DFT results

formula & symmetry & system & functional & remark & E − E(I212121 ordering) [meV atom⁻¹] \\
\hline
CuAlSTe & Ama2 & - & vdW-DF-cx & doubtful: it includes the strain energy of another functional's geometry & 41.41 \\
CdSnAsP & C2 & C2 order with 67% unlike pairs & PBEsol & - & 0.000 \\